First-principles data

* monoclinic VIrO5 (#15): hybrid DFT (HSE06) calculated band gap 1.25 eV